- a shorted capacitor of wurtzite Al0.86B0.14N (0001) between Al(111) electrodes, 8 cation planes thick, ordered alloy with zigzag chains of the rarer cation, fcc Al strained to fit the film, abrupt single-domain model, at the interface that the polarization points away from: r²SCAN+rVV10 (remark: not checked against measurements; the electrode is strained by up to 5.2%; an electrode reconstructed) N_contacts/A for N(film)–Al(electrode) 12.6 per nm², shortest N(film)–Al(electrode) distance 1.92 Å, mean interfacial bond length between film N and electrode Al 1.95 Å, N_contacts/A for B(film)–Al(electrode) 1.8 per nm², shortest B(film)–Al(electrode) distance 2.32 Å, mean interfacial bond length between film B and electrode Al 2.32 Å